Simulation summary

According to GGA-PBEsol, the band of the Hf-C stretch of CH3 bonded to Hf (mixed with the Hf-O stretch of O bonded to C and Hf; one mode per cell) at the reacting site after the step O-H* + Hf(MeCp)2Me(OMe) → O-Hf(MeCp)Me(OMe)* + MeCpH on hydroxylated α-cristobalite SiO2(101) (single silanols, 4.9 OH/nm²) (1.6 nm² cell) (remark: not checked against measurements; the product may have lower forms) has an IR intensity per cell from the dynamic dipole normal to the surface of 0.1 km/mol.